DFT results

Hf2ZrTi3N6 (hafnium zirconium titanium nitride) (space group C2/m) by SCAN+rVV10 -> average DOS within approximately ±0.4 eV of the Fermi level 0.378 states/eV per atom, HfTiN2–ZrTiN2 mixing energy (R-3m endmembers as reference) 0.674 meV/atom